DFT results

## Zn2In2S5 [R3m]
DFT-PBE results
theoretical bandgap energy: 0.00 eV
experiment: band gap = 2.62 eV (IIIa, 300 K, direct, E perpendicular to c, reflection)

## Be2C [Fm-3m]
LAK results
theoretical bandgap energy: 1.82 eV

## sodium borohydride [P4₂/nmc]
r2SCAN0 results
theoretical bandgap energy: 8.66 eV

## Re₄Si₇ [Cm], using the r²SCAN-relaxed structure
PBEsol-1/2 results
theoretical bandgap energy: 0.33 eV
experiment: ReSi1.75 (alloy, triclinic, P1): band gap = 0.15 eV (298 K, indirect, optical measurements)